According to r2SCAN, a Te dopant on a Fe site in alpha-BiFeO3 (substituted fraction x = 1/8) has an a of 5.680 Å, a lattice constant c of 13.83 Å, a mean distance between the dopant and its 6 nearest neighbours of 2.148 Å and an atomic volume change ΔΩ/Ω_0 of 3.464 %.
At the r²SCAN+D3(BJ) level, a Ti dopant on a Ni site in O1-NiO2 (substituted fraction x = 1/9) shows an a of 2.800 Å, a lattice constant c of 4.387 Å, a mean distance between the dopant and its 6 nearest neighbours of 1.953 Å and an atomic volume change ΔΩ/Ω_0 of 2.209 %.
At the PBEsol level, an Al dopant on an In site (site 1 of 2) in MnPt12In3 (P4/mmm, No. 123) (substituted fraction x = 1/6) shows an a of 3.956 Å, a lattice constant c of 15.74 Å, a mean distance between the dopant and its 12 nearest neighbours of 2.765 Å and an atomic volume change ΔΩ/Ω_0 of -1.036 %.
According to PBEsol, MgRh2NiN (P4/mmm, No. 123) has an a of 4.040 Å and a lattice constant c of 3.726 Å.
At the PBEsol level, Ir5Co (P-62m, No. 189) (remark: not the ground state) shows an a of 4.662 Å, a lattice constant c of 4.319 Å, a ρ of 20.83 g/cm3, a mean nearest-neighbour distance of 2.651 Å and a shortest interatomic distance of 2.642 Å.
At the r2SCAN level, a Mo dopant on a Ti site (6-fold site) in Ti3AlN2 (P63/mmc, No. 194) (substituted fraction x = 1/24) shows an a of 2.985 Å, a lattice constant c of 18.48 Å, a mean distance between the dopant and its 6 nearest neighbours of 2.168 Å and an atomic volume change ΔΩ/Ω_0 of 0.293 %.
According to r2SCAN, Sn substituting for Si in ScCu2Si (Cmcm) (1 in 8) has an a of 3.897 Å, a cell length b of 9.561 Å, a lattice constant c of 6.362 Å, a mean distance between the dopant and its 9 nearest neighbours of 2.692 Å and an atomic volume change ΔΩ/Ω_0 of 2.282 %.
According to PBEsol, a Mn dopant on a Sc site (15-fold site) in Sc5Si3 (P63/mcm, No. 193) (substituted fraction x = 1/20) has an a of 7.800 Å, a lattice constant c of 5.727 Å, a mean distance between the dopant and its 15 nearest neighbours of 3.165 Å and an atomic volume change ΔΩ/Ω_0 of -1.463 %.
According to r2SCAN, Sn3Ge12Si (Pm) has an a of 7.139 Å, a cell length b of 4.120 Å and a lattice constant c of 13.51 Å.
According to PBEsol, a Cu dopant on a Co site in FeCo2F6 (P-31m, No. 162) (substituted fraction x = 1/6) has an a of 4.966 Å, a lattice constant c of 4.702 Å, a mean distance between the dopant and its 6 nearest neighbours of 2.093 Å and an atomic volume change ΔΩ/Ω_0 of 0.274 %.
According to r2SCAN, a Be dopant on a Zn site in ilmenite-type ZnTiO3 (R-3, No. 148) (substituted fraction x = 1/8) has an a of 5.040 Å, a lattice constant c of 13.95 Å, a mean distance between the dopant and its 6 nearest neighbours of 2.246 Å and an atomic volume change ΔΩ/Ω_0 of -0.714 %.
At the HSE06 level, a P dopant on an O site (6-fold site) in Ca2Ga2O5 (Ima2, No. 46) (substituted fraction x = 1/20) shows an a of 14.82 Å, a cell length b of 5.874 Å, a lattice constant c of 5.356 Å, a mean distance between the dopant and its 2 nearest neighbours of 2.341 Å and an atomic volume change ΔΩ/Ω_0 of 6.937 %.